Simulation summary

Compound & Space group & Case & Functional & Remark & Isotropic component of the aluminum-27 hyperfine interaction [MHz] & ²⁷Al anisotropic hyperfine constant b (A∥ = a + 2b) [MHz] \\
\hline
wurtzite AlN & #186 & palladium replacing aluminum, charge -1, spin 1, about Cs symmetry, nucleus: Al with 4 N at 1.89 to 1.91 Å, 4.94 Å from the atom with the most spin & r2SCAN on HSE06 geometries & the isotropic part lacks core polarization & 6.11 & 0.72 \\
alpha-Al$_{2}$O$_{3}$ & - & carbon replacing aluminum adjacent to carbon replacing oxygen, charge 0, spin 1/2, about C1 symmetry, nucleus: Al with 5 O at 1.83 to 1.98 Å and 1 C at 2.23 Å, 2.23 Å from the atom with the most spin & r2SCAN on HSE06 geometries & the isotropic part lacks core polarization & 18.7 & 4.55 \\